Simulation summary

crystal; system; theory; remark; result
amorphous GaZnO_x (Ga/Zn = 1/5); "O atom (of a hydroxyl; neighbours Ga at 1.91 Å (which has 4 O), Zn at 2.08 Å (4 O), Zn at 2.18 Å (5 O); H at 0.971 Å; 0.97 Å from the defect) at interstitial H (charge -1; as a hydroxyl; nearest metals Ga at 2.4 Å, Zn at 2.6 Å, Zn at 2.7 Å, Zn at 2.8 Å and Zn at 2.8 Å)"; LAK on r2SCAN geometries; "such values missed their lab check; a learned potential made the glass; metals trap two of the electrons, and in HSE06 such forms are almost never as stable as charge +1; includes a lasting rearrangement of the glass"; "¹⁷O quadrupolar coupling constant C_Q -6.77 MHz; quadrupole asymmetry parameter η 0.68"
In2O3 (amorphous); "O atom (bonded to 4 In; 3.15 Å from the defect) at interstitial H (charge -1; as a hydroxyl; nearest metals In at 2.4 Å, In at 2.6 Å, In at 2.6 Å, In at 2.9 Å and In at 2.9 Å)"; LAK on r2SCAN geometries; "such values missed their lab check; a learned potential made the glass; it may ionize in a larger cell; metals trap two of the electrons, and in HSE06 such forms are almost never as stable as charge +1; includes a lasting rearrangement of the glass"; ¹⁷O quadrupolar coupling constant C_Q -2.33 MHz
amorphous InGaO_x (In/Ga = 2/1); O atom (bonded to 3 In at 2.09 to 2.14 Å), defect-free, melt-quenched sample 7; r2SCAN with semicore states; "such values missed their lab check; a learned potential made the glass"; ¹⁷O quadrupolar coupling constant C_Q 3.87 MHz
amorphous InZnO_x (In/Zn = 2/1); "O atom (bonded to 3 In and 1 Zn; 3.18 Å from the defect) at two interstitial H from a split H2 (charge 0; as one H on metal and a hydroxyl; the metals nearest to either H are Zn at 1.6 Å, Zn at 2.4 Å, In at 2.5 Å, Zn at 2.6 Å and In at 2.7 Å)"; r2SCAN; "such values missed their lab check; a learned potential made the glass"; "¹⁷O quadrupolar coupling constant C_Q 2.84 MHz; quadrupole asymmetry parameter η 0.27"
amorphous GaZnO_x (Ga/Zn = 1/2); O atom (bonded to 1 Ga and 3 Zn at 1.84 to 2.30 Å), defect-free, melt-quenched sample 3; LAK on r2SCAN geometries; "such values missed their lab check; a learned potential made the glass"; ¹⁷O quadrupolar coupling constant C_Q 3.17 MHz
amorphous In-Ga-Zn oxide (In:Ga:Zn = 10:1:1); "O atom (bonded to 1 In and 2 Ga; 2.76 Å from the defect) at an O vacancy holding two H (charge +2; as one H on metal and a hydroxyl; the missing O was bonded to 2 Ga and 1 Zn; nearest metals Ga at 1.8 Å, Zn at 1.9 Å, Ga at 2.8 Å, Ga at 3.2 Å and In at 3.5 Å)"; HSE06 on r2SCAN geometries; "such values missed their lab check; a learned potential made the glass"; ¹⁷O quadrupolar coupling constant C_Q 6.66 MHz
amorphous mixed oxide of indium, gallium and zinc in the atomic proportions 3:2:1; O atom (bonded to 1 In, 1 Ga and 2 Zn at 1.83 to 2.29 Å), defect-free, melt-quenched sample 3; LAK on r2SCAN geometries; "such values missed their lab check; a learned potential made the glass"; ¹⁷O quadrupolar coupling constant C_Q -2.58 MHz
amorphous In-Ga oxide (In:Ga = 1:2); O atom (bonded to 3 Ga at 1.85 to 2.02 Å), defect-free, quenched sample 7; LAK on r2SCAN geometries; "such values missed their lab check; a learned potential made the glass"; ¹⁷O quadrupolar coupling constant C_Q 5.83 MHz
amorphous GaZnO_x (Ga/Zn = 1/1); "O atom (bonded to 1 Ga and 2 Zn; 3.05 Å from the defect) at an O vacancy (charge 0; the missing O was bonded to 1 Ga and 3 Zn; nearest metals Zn at 1.6 Å, Ga at 1.6 Å, Zn at 1.8 Å, Ga at 3.0 Å and Zn at 3.0 Å)"; HSE06 on r2SCAN geometries; "such values missed their lab check; a learned potential made the glass"; ¹⁷O quadrupolar coupling constant C_Q 3.47 MHz
amorphous mixed oxide of indium, gallium and zinc in the atomic proportions 2:3:1; "O atom (bonded to 2 In, 1 Ga and 1 Zn; 3.89 Å from the defect) at interstitial H (charge +1; as a hydroxyl; nearest metals Zn at 2.5 Å, In at 2.7 Å, Zn at 2.7 Å, In at 2.8 Å and Ga at 3.1 Å)"; r2SCAN; "such values missed their lab check; a learned potential made the glass; includes a lasting rearrangement of the glass"; "¹⁷O quadrupolar coupling constant C_Q 3.69 MHz; quadrupole asymmetry parameter η 0.84"
amorphous In-Zn oxide (In:Zn = 5:1); O atom (bonded to 3 In at 2.07 to 2.20 Å), defect-free, quenched sample 6; r2SCAN with semicore states; "such values missed their lab check; a learned potential made the glass"; ¹⁷O quadrupolar coupling constant C_Q 2.30 MHz
amorphous InZnO_x (In/Zn = 1/1); O atom (bonded to 2 In and 2 Zn at 1.92 to 2.24 Å), defect-free, melt-quenched sample 5; r2SCAN with semicore states; "such values missed their lab check; a learned potential made the glass"; ¹⁷O quadrupolar coupling constant C_Q -1.17 MHz
amorphous InZnO_x (In/Zn = 1/2); "O atom (bonded to 4 Zn; 2.62 Å from the defect) at interstitial H (charge -1; as a hydroxyl; nearest metals Zn at 2.4 Å, Zn at 2.5 Å, Zn at 2.5 Å, Zn at 2.5 Å and In at 3.1 Å)"; HSE06 on r2SCAN geometries; "such values missed their lab check; a learned potential made the glass; it may ionize in a larger cell; metals trap two of the electrons, and in HSE06 such forms are almost never as stable as charge +1; includes a lasting rearrangement of the glass"; ¹⁷O quadrupolar coupling constant C_Q -3.22 MHz
amorphous mixed oxide of indium, gallium and zinc in the atomic proportions 5:1:3; O atom (bonded to 2 In and 1 Zn at 2.00 to 2.08 Å), defect-free, melt-quenched sample 5; r2SCAN with semicore states; "such values missed their lab check; a learned potential made the glass"; ¹⁷O quadrupolar coupling constant C_Q 5.52 MHz
amorphous InZnO_x (In/Zn = 1/5); O atom (bonded to 2 In and 2 Zn at 1.96 to 2.20 Å), defect-free, melt-quenched sample 4; r2SCAN with semicore states; "such values missed their lab check; a learned potential made the glass; the sign means little, as η is near 1"; ¹⁷O quadrupolar coupling constant C_Q -2.65 MHz
amorphous Ga-Zn oxide (Ga:Zn = 2:1); "O atom (bonded to 3 Ga; 3.69 Å from the defect) (the higher in coupling of 2 such) at interstitial H (charge +1; as a hydroxyl; nearest metals Zn at 2.3 Å, Ga at 2.4 Å, Zn at 2.5 Å, Ga at 2.7 Å and Ga at 3.2 Å)"; HSE06 on r2SCAN geometries; "such values missed their lab check; a learned potential made the glass; includes a lasting rearrangement of the glass"; ¹⁷O quadrupolar coupling constant C_Q 5.85 MHz